Relaxed structures from a DFT study of these cases:
- the etch step (*Ge)(*GeH)2GeH + Cl2(g) → (*Ge)(*GeH)GeHCl + *GeHCl (Cl2 breaking the Ge-Ge chain bond) on Ge(110), with one H on each top Ge atom
- the etch step Cl2(g) → Cl (on a further Ge) + Cl (on the site's own Ge), with the surface's Ge-Ge and Ge-Ge parted, and Ge-H formed (the first reaction of Cl2 near the Ge-Ge chain bond of (*Ge)(*GeH)2GeH) on Ge(110), with one H on each top Ge atom

They can include metastable forms, forms that only their symmetry keeps from distorting, and reference structures, such as a clean host or a free molecule. Many lattices were held, and may come from another functional. Learned potentials proposed many of the starting structures, and made any amorphous part.

A slab (2 Cl, 60 Ge and 24 H atoms), relaxed in r2SCAN+rVV10 with the first 24 atoms held:
86
Lattice="11.9997 0 0 0 11.3135 0 0 0 27.5" pbc="T T F"
H 2 0.518 6
H 6 0.518 6
H 10 0.518 6
H 0 3.724 6
H 4 3.724 6
H 8 3.724 6
H 2 6.175 6
H 6 6.175 6
H 10 6.175 6
H 0 9.381 6
H 4 9.381 6
H 8 9.381 6
Ge 2 1.414 7.253
Ge 6 1.414 7.253
Ge 10 1.414 7.253
Ge 0 2.828 7.253
Ge 4 2.828 7.253
Ge 8 2.828 7.253
Ge 2 7.071 7.253
Ge 6 7.071 7.253
Ge 10 7.071 7.253
Ge 0 8.485 7.253
Ge 4 8.485 7.253
Ge 8 8.485 7.253
Ge 1.998 0.002 9.239
Ge 10.003 0.002 9.238
Ge 0.001 4.245 9.237
Ge 4.001 4.244 9.236
Ge 8.001 4.245 9.235
Ge 2.001 5.658 9.239
Ge 6 5.656 9.237
Ge 10 5.658 9.239
Ge 0.001 9.899 9.236
Ge 3.995 9.9 9.237
Ge 8.005 9.9 9.237
Ge 6 11.306 9.234
Ge 1.998 1.41 11.236
Ge 6 1.415 11.223
Ge 10.002 1.411 11.235
Ge 0.001 2.833 11.235
Ge 3.997 2.83 11.232
Ge 8.003 2.83 11.231
Ge 1.997 7.064 11.24
Ge 6 7.064 11.236
Ge 10.003 7.063 11.241
Ge 0 8.487 11.234
Ge 3.998 8.481 11.23
Ge 8.002 8.48 11.229
Ge 0 4.234 13.243
Ge 4 4.236 13.236
Ge 8 4.236 13.234
Ge 1.999 5.654 13.242
Ge 6 5.652 13.235
Ge 10.001 5.652 13.242
Ge 0.001 9.893 13.237
Ge 3.995 9.888 13.229
Ge 8.007 9.888 13.228
Ge 2 11.312 13.235
Ge 6.001 11.289 13.202
Ge 10.001 11.312 13.233
Ge 2.004 1.419 15.22
Ge 6.001 1.431 15.156
Ge 9.997 1.418 15.218
Ge 0.001 2.803 15.221
Ge 4.002 2.807 15.213
Ge 8.001 2.807 15.211
Ge 2.003 7.085 15.22
Ge 6.001 7.081 15.213
Ge 9.998 7.083 15.22
Ge 0 8.467 15.219
Ge 4.004 8.472 15.215
Ge 7.998 8.47 15.213
H 6.001 0.471 16.394
H 2.013 0.51 16.474
H 9.988 0.507 16.469
H 0 3.708 16.478
H 4.037 3.699 16.468
H 7.966 3.701 16.465
H 2.01 6.178 16.475
H 6.001 6.175 16.467
H 9.991 6.177 16.476
H -0.001 9.378 16.471
H 4.011 9.385 16.466
H 7.992 9.384 16.464
Cl 6.011 1.405 18.356
Cl 6.025 2.174 20.246

A slab (2 Cl, 60 Ge and 24 H atoms), relaxed in r2SCAN+rVV10 with the first 24 atoms held:
86
Lattice="11.9997 0 0 0 11.3135 0 0 0 27.5" pbc="T T F"
H 2 0.518 6
H 6 0.518 6
H 10 0.518 6
H 0 3.724 6
H 4 3.724 6
H 8 3.724 6
H 2 6.175 6
H 6 6.175 6
H 10 6.175 6
H 0 9.381 6
H 4 9.381 6
H 8 9.381 6
Ge 2 1.414 7.253
Ge 6 1.414 7.253
Ge 10 1.414 7.253
Ge 0 2.828 7.253
Ge 4 2.828 7.253
Ge 8 2.828 7.253
Ge 2 7.071 7.253
Ge 6 7.071 7.253
Ge 10 7.071 7.253
Ge 0 8.485 7.253
Ge 4 8.485 7.253
Ge 8 8.485 7.253
Ge 2.004 0.006 9.242
Ge 9.997 0.005 9.242
Ge -0.001 4.242 9.237
Ge 4.005 4.244 9.238
Ge 7.998 4.243 9.239
Ge 2 5.658 9.24
Ge 6.002 5.66 9.239
Ge 10 5.66 9.241
Ge 0.001 9.908 9.236
Ge 3.993 9.892 9.246
Ge 8.006 9.891 9.247
Ge 6 11.291 9.213
Ge 2.007 1.42 11.241
Ge 5.999 1.449 11.167
Ge 9.994 1.417 11.242
Ge 0 2.833 11.242
Ge 1.99 7.072 11.237
Ge 10.009 7.072 11.239
Ge 4.028 8.442 11.219
Ge 7.971 8.441 11.221
Ge 0 8.501 11.232
Ge 3.995 2.858 11.259
Ge 8.005 2.854 11.259
Ge 5.998 6.982 11.29
Ge 5.999 11.126 12.981
Ge 11.999 4.252 13.235
Ge 4.113 4.357 13.204
Ge 7.882 4.357 13.2
Ge 2.019 5.647 13.222
Ge 9.977 5.646 13.226
Ge 2.008 11.307 13.233
Ge 9.991 11.306 13.234
Ge 3.962 9.816 13.263
Ge 8.036 9.816 13.265
Ge 0 9.89 13.251
Ge 5.999 5.949 13.535
H 5.997 0.883 14.303
Ge 2 1.414 15.217
Ge 9.999 1.414 15.218
Ge 0 2.804 15.202
Ge 3.844 2.999 15.227
Ge 8.155 3 15.222
Ge 2.004 7.055 15.213
Ge 9.991 7.055 15.216
Ge 11.997 8.44 15.215
Ge 3.906 8.57 15.375
Ge 8.087 8.569 15.377
Ge 6.001 1.924 15.615
Ge 5.995 7.64 16.242
H 8.295 3.925 16.449
H 3.497 9.646 16.413
H 8.494 9.645 16.416
H 2.036 0.55 16.497
H 9.961 0.553 16.499
H 0.001 3.688 16.473
H 3.703 3.925 16.452
H 1.968 6.145 16.464
H 5.993 6.129 16.523
H 10.028 6.149 16.47
H 0 9.349 16.468
Cl 6.004 0.384 17.138
Cl 5.991 8.411 18.336

A slab (2 Cl, 60 Ge and 24 H atoms), relaxed in r2SCAN+rVV10 with the first 24 atoms held:
86
Lattice="11.9997 0 0 0 11.3135 0 0 0 27.5" pbc="T T F"
H 2 0.518 6
H 6 0.518 6
H 10 0.518 6
H 0 3.724 6
H 4 3.724 6
H 8 3.724 6
H 2 6.175 6
H 6 6.175 6
H 10 6.175 6
H 0 9.381 6
H 4 9.381 6
H 8 9.381 6
Ge 2 1.414 7.253
Ge 6 1.414 7.253
Ge 10 1.414 7.253
Ge 0 2.828 7.253
Ge 4 2.828 7.253
Ge 8 2.828 7.253
Ge 2 7.071 7.253
Ge 6 7.071 7.253
Ge 10 7.071 7.253
Ge 0 8.485 7.253
Ge 4 8.485 7.253
Ge 8 8.485 7.253
Ge 1.999 0.001 9.238
Ge 5.999 0 9.238
Ge 10 0 9.238
Ge 3.998 4.244 9.236
Ge 7.997 4.242 9.235
Ge 11.997 4.245 9.236
Ge 1.998 5.658 9.239
Ge 5.998 5.657 9.238
Ge 9.996 5.657 9.238
Ge 0 9.902 9.236
Ge 3.999 9.902 9.236
Ge 8 9.902 9.236
Ge 2.001 1.412 11.235
Ge 6.002 1.408 11.238
Ge 10.001 1.409 11.235
Ge 0 2.83 11.231
Ge 4.002 2.828 11.231
Ge 8.001 2.827 11.229
Ge 2.002 7.071 11.235
Ge 6 7.07 11.233
Ge 10 7.07 11.234
Ge 0.002 8.487 11.232
Ge 4.001 8.49 11.233
Ge 8 8.489 11.234
Ge 2.001 0.001 13.234
Ge 6.003 0 13.241
Ge 0.001 4.238 13.233
Ge 4 4.241 13.229
Ge 8 4.239 13.225
Ge 2 5.657 13.233
Ge 6 5.656 13.228
Ge 10 5.655 13.231
Ge 0.001 9.895 13.234
Ge 4.001 9.899 13.236
Ge 8 9.891 13.242
Ge 10 11.309 13.235
Ge 2.005 1.43 15.214
Ge 6.005 1.435 15.215
Ge 10 1.427 15.211
Ge 0.002 2.813 15.214
Ge 4.005 2.818 15.208
Ge 8.005 2.818 15.202
Ge 2.003 7.083 15.215
Ge 5.994 7.077 15.211
Ge 10.003 7.078 15.216
Ge 0.001 8.47 15.215
Ge 4.001 8.473 15.214
Ge 7.998 8.458 15.222
H 8.022 3.73 16.443
H 2.01 0.525 16.473
H 6.005 0.539 16.471
H 9.993 0.524 16.471
H 4.003 3.721 16.46
H 11.998 3.718 16.472
H 2.007 6.174 16.471
H 5.973 6.159 16.456
H 10.014 6.165 16.47
H 0 9.376 16.472
H 4.004 9.375 16.474
H 7.998 9.362 16.48
Cl 7.923 5.488 18.783
Cl 6.273 4.382 18.857

A slab (2 Cl, 60 Ge and 24 H atoms), relaxed in r2SCAN+rVV10 with the first 24 atoms held:
86
Lattice="11.9997 0 0 0 11.3135 0 0 0 27.5" pbc="T T F"
H 2 0.518 6
H 6 0.518 6
H 10 0.518 6
H 0 3.724 6
H 4 3.724 6
H 8 3.724 6
H 2 6.175 6
H 6 6.175 6
H 10 6.175 6
H 0 9.381 6
H 4 9.381 6
H 8 9.381 6
Ge 2 1.414 7.253
Ge 6 1.414 7.253
Ge 10 1.414 7.253
Ge 0 2.828 7.253
Ge 4 2.828 7.253
Ge 8 2.828 7.253
Ge 2 7.071 7.253
Ge 6 7.071 7.253
Ge 10 7.071 7.253
Ge 0 8.485 7.253
Ge 4 8.485 7.253
Ge 8 8.485 7.253
Ge 2 0.001 9.239
Ge 10.001 0 9.238
Ge 3.998 4.245 9.235
Ge 7.999 4.245 9.235
Ge 11.998 4.243 9.236
Ge 1.998 5.657 9.238
Ge 5.998 5.657 9.238
Ge 10 5.657 9.239
Ge 0.001 9.9 9.237
Ge 3.999 9.9 9.236
Ge 8.002 9.9 9.236
Ge 6.001 11.31 9.234
Ge 2.001 1.41 11.237
Ge 6.001 1.413 11.226
Ge 10.002 1.41 11.235
Ge 0.001 2.829 11.233
Ge 4 2.829 11.23
Ge 8.002 2.829 11.229
Ge 2 7.067 11.236
Ge 6.001 7.066 11.236
Ge 10.004 7.066 11.237
Ge 0.002 8.488 11.234
Ge 4 8.484 11.232
Ge 8.002 8.483 11.231
Ge 2.003 -0.001 13.238
Ge 10.002 -0.001 13.235
Ge 0.002 4.235 13.237
Ge 4.001 4.238 13.231
Ge 8.004 4.238 13.229
Ge 2.001 5.655 13.235
Ge 6.002 5.654 13.235
Ge 10.004 5.654 13.236
Ge 0.002 9.895 13.238
Ge 3.997 9.888 13.236
Ge 8.007 9.889 13.234
Ge 6.002 11.294 13.212
Ge 2.006 1.423 15.222
Ge 6.004 1.441 15.166
Ge 10 1.42 15.22
Ge 0.002 2.808 15.219
Ge 4.001 2.815 15.214
Ge 8.006 2.815 15.21
Ge 2.002 7.08 15.217
Ge 6.003 7.079 15.217
Ge 10.001 7.078 15.22
Ge 0.001 8.467 15.218
Ge 4.003 8.467 15.22
Ge 8.002 8.467 15.218
H 6.004 0.48 16.401
H 2.014 0.516 16.477
H 9.996 0.507 16.471
H 0.002 3.715 16.474
H 4.022 3.716 16.463
H 7.981 3.718 16.457
H 2.004 6.172 16.472
H 6.003 6.172 16.474
H 9.995 6.171 16.476
H 0.002 9.373 16.474
H 4.009 9.378 16.473
H 7.996 9.378 16.471
Cl 6.192 1.223 18.411
Cl 6.324 1.761 20.375

A slab (2 Cl, 60 Ge and 24 H atoms), relaxed in r2SCAN+rVV10 with the first 24 atoms held:
86
Lattice="11.9997 0 0 0 11.3135 0 0 0 27.5" pbc="T T F"
H 2 0.518 6
H 6 0.518 6
H 10 0.518 6
H 0 3.724 6
H 4 3.724 6
H 8 3.724 6
H 2 6.175 6
H 6 6.175 6
H 10 6.175 6
H 0 9.381 6
H 4 9.381 6
H 8 9.381 6
Ge 2 1.414 7.253
Ge 6 1.414 7.253
Ge 10 1.414 7.253
Ge 0 2.828 7.253
Ge 4 2.828 7.253
Ge 8 2.828 7.253
Ge 2 7.071 7.253
Ge 6 7.071 7.253
Ge 10 7.071 7.253
Ge 0 8.485 7.253
Ge 4 8.485 7.253
Ge 8 8.485 7.253
Ge 1.999 0.001 9.238
Ge 10.001 0 9.238
Ge 3.996 4.244 9.236
Ge 7.995 4.242 9.237
Ge 11.995 4.245 9.236
Ge 1.996 5.659 9.239
Ge 5.996 5.657 9.238
Ge 9.996 5.657 9.238
Ge 0 9.9 9.237
Ge 3.999 9.9 9.236
Ge 8.002 9.901 9.236
Ge 6.001 11.312 9.234
Ge 2.001 1.412 11.235
Ge 6.001 1.408 11.23
Ge 10 1.41 11.236
Ge 0 2.829 11.23
Ge 4.002 2.828 11.229
Ge 8 2.827 11.231
Ge 1.999 7.071 11.236
Ge 6 7.07 11.235
Ge 10 7.067 11.235
Ge -0.001 8.487 11.235
Ge 4 8.488 11.233
Ge 8.001 8.488 11.231
Ge 2.002 0.004 13.238
Ge 10 0 13.239
Ge 0.002 4.238 13.231
Ge 4.004 4.236 13.228
Ge 8 4.237 13.231
Ge 2.003 5.653 13.23
Ge 6.001 5.654 13.23
Ge 10.001 5.654 13.232
Ge 0.001 9.898 13.238
Ge 4 9.897 13.235
Ge 8.001 9.895 13.234
Ge 6.002 11.312 13.228
Ge 2.008 1.432 15.22
Ge 6.006 1.424 15.202
Ge 10.002 1.43 15.218
Ge 0.005 2.816 15.214
Ge 4.01 2.814 15.208
Ge 7.999 2.813 15.209
Ge 1.999 7.076 15.212
Ge 6.002 7.079 15.213
Ge 10.002 7.079 15.215
Ge 0.002 8.468 15.215
Ge 3.999 8.462 15.209
Ge 8.001 8.467 15.214
H 6.02 0.506 16.439
H 4.017 3.733 16.446
H 2.009 0.526 16.477
H 9.999 0.526 16.476
H 0 3.726 16.467
H 7.99 3.714 16.461
H 2.001 6.17 16.469
H 5.997 6.17 16.469
H 10.003 6.172 16.471
H 0.007 9.371 16.475
H 3.998 9.366 16.471
H 7.999 9.371 16.473
Cl 4.25 11.139 18.762
Cl 4.644 1.758 19.026

A slab (2 Cl, 60 Ge and 24 H atoms), relaxed in r2SCAN+rVV10 with the first 24 atoms held:
86
Lattice="11.9997 0 0 0 11.3135 0 0 0 22.5" pbc="T T F"
H 2 0.518 6
H 6 0.518 6
H 10 0.518 6
H 0 3.724 6
H 4 3.724 6
H 8 3.724 6
H 2 6.175 6
H 6 6.175 6
H 10 6.175 6
H 0 9.381 6
H 4 9.381 6
H 8 9.381 6
Ge 2 1.414 7.253
Ge 6 1.414 7.253
Ge 10 1.414 7.253
Ge 0 2.828 7.253
Ge 4 2.828 7.253
Ge 8 2.828 7.253
Ge 2 7.071 7.253
Ge 6 7.071 7.253
Ge 10 7.071 7.253
Ge 0 8.485 7.253
Ge 4 8.485 7.253
Ge 8 8.485 7.253
Ge 2.01 0.005 9.232
Ge 6.003 0.004 9.246
Ge 10 0 9.242
Ge 3.999 4.244 9.242
Ge 7.996 4.241 9.244
Ge 11.989 4.241 9.231
Ge 1.989 5.647 9.23
Ge 5.999 5.655 9.239
Ge 9.995 5.661 9.237
Ge 0.01 9.911 9.23
Ge 4.003 9.898 9.234
Ge 8 9.904 9.238
Ge 2.004 1.42 11.223
Ge 9.999 1.41 11.245
Ge 4.002 2.835 11.245
Ge 11.997 2.827 11.223
Ge 1.985 7.046 11.228
Ge 6.002 7.066 11.234
Ge 10.015 7.106 11.208
Ge 0.012 8.512 11.228
Ge 3.981 8.451 11.203
Ge 7.996 8.494 11.235
Ge 5.997 1.417 11.253
Ge 8.003 2.826 11.25
Ge 2.014 0.013 13.214
Ge 11.99 4.234 13.213
Ge 8.017 4.3 13.204
Ge 1.999 5.627 13.227
Ge 10.03 5.704 13.193
Ge 0.004 9.932 13.227
Ge 3.969 9.852 13.188
Ge 5.983 11.253 13.206
Ge 9.971 0.004 13.252
Ge 4.031 4.242 13.251
Ge 6.006 5.682 13.257
Ge 7.996 9.875 13.259
Ge 2.005 1.456 15.178
Ge 0.006 2.795 15.178
Ge 1.978 7.059 15.189
Ge 5.985 7.105 15.234
Ge 10.03 7.117 15.186
Ge 3.967 8.441 15.182
Ge 8.009 8.45 15.235
Ge 0.018 8.501 15.189
Ge 10.02 1.38 15.271
Ge 3.991 2.867 15.269
Ge 5.416 0.897 15.379
Ge 8.584 3.346 15.379
H 9.626 4.352 15.894
H 4.374 11.208 15.901
H 1.976 0.553 16.436
H 0.033 3.698 16.435
H 10.066 0.507 16.541
H 3.945 3.733 16.534
H 1.96 6.169 16.456
H 5.93 6.235 16.503
H 10.093 6.27 16.477
H 3.907 9.291 16.471
H 8.063 9.318 16.505
H 0.04 9.39 16.456
Cl 6.961 0.495 16.877
Cl 7.046 3.75 16.884
